First-principles data

| formula | space group | system | functional | result |
|---|---|---|---|---|
| CdCu2SiTeSe3 | Cm, No. 8 | - | r2SCAN | average volume per atom 24 Å³ per atom |
| orpiment (arsenious sulfide) | - | T/K = 600 | r2SCAN+rVV10 | a-axis lattice thermal conductivity of a single 100 nm grain 1.2 W/(m·K); lattice thermal conductivity along the b axis within a single 100 nm grain 0.42 W/(m·K); intragranular κ_lat along the c axis (grain size 100 nm) 2.5 W/(m·K) |